Simulation summary

Calculations on the reaction O-SiMe3* + H2O2 → O-SiMe2(OMe)* + H2O (oxidant's insertion; following O-H* + SiMe3(NMe2) → O-SiMe3* + HNMe2; the grafted Si is bonded to one O of the surface) on α-cristobalite SiO2(101) surface with a single-silanol density of 4.9 nm⁻² (cell cross-section 1.63 nm² parallel to the surface) with ωB97M-V//r2SCAN+rVV10 with a CCSD(T) cluster correction (remark: not checked against measurements) yield an adsorption energy before reaction (negative if bound) of -0.67 eV, a net reaction energy including product desorption, from separated reactants to separated products of -3.72 eV, a product-complex energy relative to the separated reactants (products adsorbed, not yet desorbed) of -4.37 eV and a desorption energy of the gaseous product of 0.65 eV. With RPBE//r2SCAN+rVV10, we obtain for the reaction Si2H6(g) + Cl* → SiH3* + SiH3Cl(g) (exchange with a surface group; the two bonds swap partners) at a surface Si atom on Si(001)-(2×1):Cl (cell cross-section 2.36 nm² parallel to the surface) (remark: not checked against measurements) an adsorption energy before reaction (negative if bound) of 0.13 eV, a net reaction energy including product desorption, from separated reactants to separated products of -0.12 eV and a product-complex energy relative to the separated reactants (products adsorbed, not yet desorbed) of 1.06 eV.